Simulation summary

C8H13CuN5O7 (P-1) by r²SCAN+rVV10 -> m_e* (DOS) 15 m0, conduction band effective density of states N_c at 300 K 1.4e+21 cm^-3, gap to the next-higher conduction band in the same spin channel 0.00 eV, E_CBM(opposite spin) − E_CBM 1.56 eV, m_h* 40 m0, hole DOS effective mass 11 m0
TiNbMo (I4mm) by DFT-r2SCAN -> partial DOS of Ti 3d states at E_F per eV and Ti atom 1.26, partial DOS of Nb 4d states at E_F per eV and Nb atom 1.12, partial DOS of Mo 4d states at E_F per eV and Mo atom 1.10